Simulation summary

Q: What does HISS give for the (100) ordered Mg0.5Zn0.5O surface in P4/nmm, tetragonal (4.5 Å thick)?
A: The ionization potential is 5.5 eV.

Q: What does rVV10 give for PtTeSe4 in C2/m, monoclinic?
A: The a is 12.47 Å, the b is 3.905 Å, the unit cell dimension c is 7.088 Å, the D_calc is 7.187 g/cm^3, the mean nearest-neighbor separation is 2.656 Å and the lattice parameter β (conventional cell) is 121.3 degrees.